compound & space group & case & theory & result \\
\hline
trigonal ordered Ge$_{0.625}$Si$_{0.375}$ & P3m1 & +0.8% [1-100] uniaxial strain & GFN1-xTB (tight binding) & strain energy E$_{s}$ 0.490 meV atom⁻¹; σ (uniaxial, tension positive) 0.831 GPa \\
Hf2ZrSSe5 & P3m1 & -1.6% biaxial strain in the (0001) plane & LDA & strain energy E$_{s}$ 4.939 meV atom⁻¹; average in-plane normal stress (+ tensile, − compressive) -2.200 GPa \\